* CuCo2Sn2 (Pmma): optB88-vdW (remark: doubtful: it includes the strain energy of another functional's geometry) formation energy 0.05 eV/atom
* Cu4Ni (I4/mmm): PBEsol formation energy 0.01 eV/atom
* Mg3HgTeSe3 (Ima2): PBEsol formation energy -0.86 eV/atom
* W3Cr3C2N4 (P3m1): MS-B86bl formation energy 0.12 eV/atom
* PtNi2CuRu4 (P4mm): r2SCAN formation energy 0.22 eV/atom
* V2GaSi (P63/mmc): r2SCAN formation energy -0.01 eV/atom
* CaY3Al8 (R3m): rVV10 (remark: doubtful: it includes the strain energy of another functional's geometry) formation energy -0.48 eV/atom
* SbAlPAs (Pmm2): PBEsol formation energy 0.03 eV/atom
* BaSc4Ga5 (P4/mmm): AM05 (remark: doubtful: it includes the strain energy of another functional's geometry) formation energy -0.57 eV/atom
* TaCo (R-3m): rSCAN (remark: doubtful: it includes the strain energy of another functional's geometry) formation energy 0.25 eV/atom
* CuBiTe2 (I-42d): r2SCAN formation energy -0.06 eV/atom [expt.: CuBiTe2 (phase not stated): formation enthalpy = -61.3 kJ/mol (298 K, EMF)]
* CaLaPd2Si4 (Amm2): PBEsol formation energy -0.80 eV/atom